Computed values

With r2SCAN-D4/SMD//B3LYP-D4, we obtain for the aqueous cleavage of the Sn-O bond of Sn(OH)3-OSn(OH)3 (a cluster model of SnO2) by H3PO4 (3 further explicit waters, etchant at 1 mol/L, a path on which the metal first binds the new group) (remark: this method missed its lab check; rough, as its top isn't a saddle; the metal has fewer neighbors than in many solids, so may react far more easily than its film; the metal may hold too few waters; ωB97M-V's barriers on metals are below measured ones; forms with a further bridge, which can be much lower, were left out) a Gibbs free energy of activation ΔG‡ at 25 °C for the greatest climb from the reactants or any previously reached minimum of 41.6 kJ/mol and a decadic logarithm of the Eyring–Polanyi rate per bond in s⁻¹ at 25 °C with etchant at 1 mol dm⁻³ of 5.5.
Calculations on aqueous-phase Ge–Si bond scission in the SiGe model cluster Ge(SiH3)(OH)2-SiH3 by H2O with the assistance of F⁻ (3 added explicit waters, c(etchant) = 1 mol/L, along the associative path) with ωB97M-V/SMD//B3LYP-D4 (remark: this method missed its lab check; ωB97M-V's barriers for Ge and SiGe are far above those from measured etch rates) yield a Gibbs free energy of activation ΔG‡ at 25 °C for the greatest climb from the reactants or any previously reached minimum of 133.2 kJ/mol, a decadic logarithm of the Eyring–Polanyi rate per bond in s⁻¹ at 25 °C with etchant at 1 mol dm⁻³ of -10.5 and a log_10 of the per-bond second-order Eyring rate constant (M⁻¹ s⁻¹) at 25 °C in the dilute limit of -10.5.
Calculations on Hf–O bond cleavage by HF in the hafnium silicate cluster model Hf(OH)3-OSi(OH)3 in aqueous solution (3 additional explicit water molecules, 1 M etchant, alternative to the lowest pathway found, incoming group binds to the metal first) with ωB97M-V/C-PCM//B3LYP-D4 (remark: this method missed its lab check; the metal has fewer neighbors than in many solids, so may react far more easily than its film; the metal may hold too few waters; ωB97M-V's barriers on metals are below measured ones; forms with a further bridge, which can be much lower, were left out) yield a Gibbs free energy of activation ΔG‡ at 25 °C for the greatest climb from the reactants or any previously reached minimum of 74.7 kJ/mol.
Calculations on Si(GeH3)2F-H + HF (Si-H cleavage in water, SiGe cluster model) (3 added explicit waters, c(etchant) = 1 mol/L, along the associative path) with LC-ωPBE-D3(BJ)/SMD//B3LYP-D4 (remark: this method missed its lab check) yield a Gibbs free energy of activation ΔG‡ at 25 °C for the greatest climb from the reactants or any previously reached minimum of 67.2 kJ/mol and a decadic logarithm of the Eyring–Polanyi rate per bond in s⁻¹ at 25 °C with etchant at 1 mol dm⁻³ of 1.0.
With PBE0-D3(BJ)/SMD//B3LYP-D4, we obtain for the Si-C bond-breaking step in wet etching of low-k SiCOH (modeled by the SiF3-CH3 cluster) by HF in water (1 further explicit water, etchant at 1 mol/L, associative path) (remark: this method missed its lab check) a Gibbs free energy of activation ΔG‡ at 25 °C for the greatest climb from the reactants or any previously reached minimum of 143.1 kJ/mol and a decadic logarithm of the Eyring–Polanyi rate per bond in s⁻¹ at 25 °C with etchant at 1 mol dm⁻³ of -12.3.
Calculations on cleavage of the Si–O bond by the oxygen atom of NH2OH in a SiF3-OSi(OH)3 cluster representing SiO2 in water (3 added explicit waters, c(etchant) = 1 mol/L, along the associative path) with ωB97M-V/SMD//B3LYP-D4 (remark: this method missed its lab check; a lower path may exist) yield a Gibbs free energy of activation ΔG‡ at 25 °C for the greatest climb from the reactants or any previously reached minimum of 42.5 kJ/mol, a decadic logarithm of the Eyring–Polanyi rate per bond in s⁻¹ at 25 °C with etchant at 1 mol dm⁻³ of 5.3 and a log_10 of the per-bond second-order Eyring rate constant (M⁻¹ s⁻¹) at 25 °C in the dilute limit of 9.4.
Calculations on the aqueous reaction of water with the GaSb model cluster Ga(OH)2(H2O)-SbH2 that breaks the Ga–Sb bond (hydrolytic cleavage in neat water with 3 additional explicit waters) with r2SCAN-D4/SMD//B3LYP-D4 (remark: this method missed its lab check; the metal has fewer neighbors than in many solids, so may react far more easily than its film; the metal may hold too few waters; ωB97M-V's barriers on metals are below measured ones) yield a Gibbs free energy of activation ΔG‡ at 25 °C for the greatest climb from the reactants or any previously reached minimum of 93.7 kJ/mol and a log10 of the per-bond transition state theory rate in s⁻¹ at 25 °C in pure H2O of -3.6.
Calculations on Ge-Ge bond breaking by HF in aqueous germanium etching (cluster model GeH(GeH3)F-GeH3) (3 additional explicit H₂O, etchant at 1 mol L⁻¹, alternative pathway (direct, no adduct) rather than the lowest found) with LC-ωPBE-D3(BJ)/SMD//B3LYP-D4 (remark: this method missed its lab check; ωB97M-V's barriers for Ge and SiGe are far above those from measured etch rates) yield a Gibbs free energy of activation ΔG‡ at 25 °C for the greatest climb from the reactants or any previously reached minimum of 159.9 kJ/mol.
With PBE0-D3(BJ)/SMD//B3LYP-D4, we obtain for the aqueous oxidation of the Ge-Si bond of Ge(SiH3)(OH)2-SiH3 (a cluster model of SiGe) by HO2⁻ (no further explicit waters, etchant at 1 mol/L, an alternative to the lowest path found, multistep oxidation) (remark: this method missed its lab check; with so few waters the separated reactants lie too high, so the etchant seems too reactive; ωB97M-V's barriers for Ge and SiGe are far above those from measured etch rates) a Gibbs free energy of activation ΔG‡ at 25 °C for the greatest climb from the reactants or any previously reached minimum of 19.4 kJ/mol.
With ωB97M-V/C-PCM//B3LYP-D4, we obtain for the aqueous cleavage of the Ge-O bond of GeCl(OH)2-OGeH3 (a cluster model of GeO2) by acid hydrolysis with H3O⁺ (3 further explicit waters, etchant at 1 mol/L, associative path) (remark: this method missed its lab check) a Gibbs free energy of activation ΔG‡ at 25 °C for the greatest climb from the reactants or any previously reached minimum of 59.8 kJ/mol and a decadic logarithm of the Eyring–Polanyi rate per bond in s⁻¹ at 25 °C with etchant at 1 mol dm⁻³ of 2.3.
With PBE0-D3(BJ)/SMD//B3LYP-D4, we obtain for the aqueous cleavage of the Si-H bond of Si(OSiH3)(SiH3)(OH)-H (a cluster model of silicon with oxygen) by F⁻ (3 added explicit waters, c(etchant) = 1 mol/L, along the associative path) (remark: this method missed its lab check) a Gibbs free energy of activation ΔG‡ at 25 °C for the greatest climb from the reactants or any previously reached minimum of 61.9 kJ/mol and a decadic logarithm of the Eyring–Polanyi rate per bond in s⁻¹ at 25 °C with etchant at 1 mol dm⁻³ of 1.9.
Calculations on the aqueous cleavage of the Si-N bond of SiCl(OH)2-NHSiH3 (a cluster model of nitride with leftover Cl) by acid hydrolysis with H3O⁺ (3 additional explicit H₂O, etchant at 1 mol L⁻¹, alternative pathway (associative) rather than the lowest found) with LC-ωPBE-D3(BJ)/SMD//B3LYP-D4 (remark: this method missed its lab check; ωB97M-V's Si-N barriers are far below those from measured etch rates) yield a Gibbs free energy of activation ΔG‡ at 25 °C for the greatest climb from the reactants or any previously reached minimum of 72.6 kJ/mol.
Calculations on the aqueous cleavage of the Ga-O bond of Ga(OH)2(H2O)-OGa(OH)2(H2O) (a cluster model of Ga2O3) by H2O2 (keeping its O-O bond) (3 further explicit waters, etchant at 1 mol/L, a path on which the metal first binds the new group) with r2SCAN-D4/SMD//B3LYP-D4 (remark: this method missed its lab check; the metal has fewer neighbors than in many solids, so may react far more easily than its film; the metal may hold too few waters; ωB97M-V's barriers on metals are below measured ones; forms with a further bridge, which can be much lower, were left out) yield a Gibbs free energy of activation ΔG‡ at 25 °C for the greatest climb from the reactants or any previously reached minimum of 34.7 kJ/mol and a decadic logarithm of the Eyring–Polanyi rate per bond in s⁻¹ at 25 °C with etchant at 1 mol dm⁻³ of 6.7.
With r2SCAN-D4/SMD//B3LYP-D4, we obtain for the aqueous cleavage of the Ge-Si bond of Ge(SiH3)2F-SiH3 (a cluster model of SiGe) by F⁻ (3 further explicit waters, etchant at 1 mol/L, direct path with no adduct) (remark: this method missed its lab check; ωB97M-V's barriers for Ge and SiGe are far above those from measured etch rates) a Gibbs free energy of activation ΔG‡ at 25 °C for the greatest climb from the reactants or any previously reached minimum of 135.9 kJ/mol and a decadic logarithm of the Eyring–Polanyi rate per bond in s⁻¹ at 25 °C with etchant at 1 mol dm⁻³ of -11.0.
With ωB97M-V/SMD//B3LYP-D4, we obtain for the aqueous cleavage of the Sn-O bond of Sn(CH3)(OH)2-OSn(OH)2CH3 (a cluster model of a tin-oxo resist) by acid hydrolysis with H3O⁺ (hydrolytic pathway, 1 M etchant, 3 added explicit waters) (remark: this method missed its lab check; rough, as its top isn't a saddle; the metal has fewer neighbors than in many solids, so may react far more easily than its film; the metal may hold too few waters; ωB97M-V's barriers on metals are below measured ones; forms with a further bridge, which can be much lower, were left out) a Gibbs free energy of activation ΔG‡ at 25 °C for the greatest climb from the reactants or any previously reached minimum of 12.4 kJ/mol and a decadic logarithm of the Eyring–Polanyi rate per bond in s⁻¹ at 25 °C with etchant at 1 mol dm⁻³ of 10.6.
With DLPNO-CCSD(T)/CBS//B3LYP-D4 plus ωB97M-V/SMD solvation, we obtain for acid hydrolysis of the Si–N bond in the silicon nitride cluster model Si(NH2)2(OH)-NHSiH3 by H3O⁺ in aqueous solution (no further explicit waters, etchant at 1 mol/L, associative path) (remark: this method missed its lab check; probably overstates the barrier, as another protonated group would leave first; with so few waters the separated reactants lie too high, so the etchant seems too reactive; ωB97M-V's Si-N barriers are far below those from measured etch rates) a Gibbs free energy of activation ΔG‡ at 25 °C for the greatest climb from the reactants or any previously reached minimum of 128.3 kJ/mol and a decadic logarithm of the Eyring–Polanyi rate per bond in s⁻¹ at 25 °C with etchant at 1 mol dm⁻³ of -9.7.